According to HSE06, the ruthenium germanide RuGe2 (I4/mcm, No. 140) has a bulk modulus B0 of 180 GPa.

According to r2SCAN, the iron aluminum gallium silicide Fe6AlGaSi4 (P6/mmm, No. 191) has a bulk modulus B0 of 150 GPa.

According to PBEsol, the titanium silver germanide TiAgGe2 (P4/nmm, No. 129) (at the lattice parameters of HfAgGe2) has a bulk modulus B0 of 86 GPa.

According to PBEsol, the ruthenium iridium silicide RuIr2Si2 (P-3m1, No. 164) has a bulk modulus B0 of 256 GPa.

According to PBEsol, the niobium gallium nitride Nb3GaN (Cmcm, No. 63) has a bulk modulus B0 of 222 GPa.

At the HSE06 level, the strontium tin telluride Sr2SnTe3 (P-3m1, No. 164) (at the lattice parameters of Ca2SnTe3) shows a bulk modulus B0 of 55 GPa.

At the r2SCAN level, NbPt intermetallic (Pnma, No. 62) (at the lattice parameters of NbCo) shows a bulk modulus B0 of 486 GPa.

At the MACE-MPA-0 (machine-learned potential) level, Ta4Ni intermetallic (I4/m, No. 87) shows a bulk modulus B0 of 184 GPa.

At the PBEsol level, Ba2PtIrSb2 (P-6m2) shows a bulk modulus B0 of 68 GPa.

According to r2SCAN, CsMg2Cd2As3 (P4mm) has a bulk modulus B0 of 30 GPa.

At the PET-OMAD-S (machine-learned potential) level, Ga5AlSb3As3 (P3m1, No. 156) shows a bulk modulus B0 of 54 GPa.

At the r2SCAN level, the scandium tin antimonide Sc2SnSb (Cmcm, No. 63) shows a bulk modulus B0 of 71 GPa.

At the PET-MAD-S 1.6 (machine-learned potential) level, Nb4VB6 (Cmmm) shows a bulk modulus B0 of 222 GPa.

According to HSE06, Ta3Fe intermetallic (Pm-3n, No. 223) has a bulk modulus B0 of 236 GPa.

At the EAM (force field) level, FeCo3Pt intermetallic (P2_1/m, No. 11) shows a bulk modulus B0 of 178 GPa.

According to MACE-MPA-0 (machine-learned potential), CuGe2As3 (Cc, No. 9) has a bulk modulus B0 of 54 GPa.

At the PET-OMat-S (machine-learned potential) level, the hafnium vanadium telluride HfV2Te4 (C2/m, No. 12) (remark: not the ground state) shows a bulk modulus B0 of 47 GPa.

According to MACE-MPA-0 (machine-learned potential), MoCo5 intermetallic (Cmmm, No. 65) (at the lattice parameters of FeCo5) has a bulk modulus B0 of 246 GPa.

At the HSE06 level, D1a WNi4 shows a bulk modulus B0 of 257 GPa.

At the GFN1-xTB (tight binding) level, MgIr8 intermetallic (I4/mmm, No. 139) shows a bulk modulus B0 of 141 GPa.

At the MEAM (force field) level, MnFe3Co2 (Pm) shows a bulk modulus B0 of 190 GPa.

At the PBEsol level, CaAuGa3 (I4mm) shows a bulk modulus B0 of 70 GPa.

According to PET-OMat-S (machine-learned potential), Y2PdAu3Ga4 intermetallic (P-4m2, No. 115) (at the lattice parameters of Y2PdCu3Ga4) has a bulk modulus B0 of 166 GPa.

At the SevenNet-0 (machine-learned potential) level, Ba2Mn3O5 (Immm) shows a bulk modulus B0 of 79 GPa.

At the r2SCAN level, Ba4HgPb2 intermetallic (R-3m, No. 166) (at the lattice parameters of Sr4HgPb2) shows a bulk modulus B0 of 40 GPa.

At the PBEsol level, Ag6Cu (R-3) shows a bulk modulus B0 of 123 GPa.

At the SevenNet-l3i5 (machine-learned potential) level, the silver potassium manganese telluride AgKMnTe2 (I-4m2, No. 119) shows a bulk modulus B0 of 20 GPa.

According to SevenNet-0 (machine-learned potential), the yttrium iron aluminum germanide Y2FeAl4Ge2 (I4/mmm, No. 139) has a bulk modulus B0 of 87 GPa.

At the PET-OMat-S (machine-learned potential) level, Ir2Co5Ni3 (P3m1) shows a bulk modulus B0 of 207 GPa.

According to LDA, ScAgZn2 intermetallic (Fm-3m, No. 225) has a bulk modulus B0 of 116 GPa.

According to rVV10, GeBi2Sb2Se7 (P-3m1, No. 164) has a bulk modulus B0 of 40 GPa.

At the MACE-MPA-0 (machine-learned potential) level, the palladium oxide Pd3O8 (R-3, No. 148) shows a bulk modulus B0 of 87 GPa.